Simulation summary

Q: What does HSE06 + transition-state theory with r2SCAN prefactors give for oxygen vacancy in amorphous mixed Ga–Zn oxide, metal ratio Ga:Zn = 1:5 (number of atoms: 150, sample index: 6) (remark: a learned potential made the glass; not checked against measurements; corrected for the glass's own relaxation)?
A: The activation energy for defect diffusion (charge +2, 100–400 °C) is 1.27 eV and the Arrhenius pre-exponential of the diffusivity as log10(D$_0$ in cm²/s), q = +2, T = 100–400 °C is -1.6.

Q: What does rev-vdW-DF2 give for the reaction cyclo[C(CHCH)CHCHCHCHCH]* → cyclo[C(CHC)CHCHCHCHCH]* + H* on Ru(10-11)?
A: The carbon-hydrogen distance in the activated complex (bond being broken) is 1.57 Å, the abs(ν$_{imag}$) at the TS, rigid slab is 734 cm^-1, the net Bader charge on the adsorbate in the activated complex is -0.86 e and the ZPVE correction to the forward barrier height is -0.14 eV.